{"formula": "Al₂ZrO₅", "sg": "No. 63", "case": "+3% biaxial strain in the (001) plane, other dimensions held", "xc": "DFT (PBEsol)", "direction-averaged hole mass mh (harmonic mean) [m_0]": 1.082, "energy difference ΔE with respect to the unstrained lattice [meV per atom]": 24.87, "direction-averaged in-plane stress σip (positive for tension) [GPa]": 11.18}